DFT results

Calculations on magnesium cobalt titanium nitride (Mg$_5$Co$_2$Ti$_7$N$_{14}$) [C2/m, No. 12] with r²SCAN yield a shear modulus of 151 GPa and a Young's modulus of 368 GPa.
Calculations on ScMoGa$_6$ intermetallic [Cmmm, No. 65] with r²SCAN yield a formation energy of -0.3 eV per atom.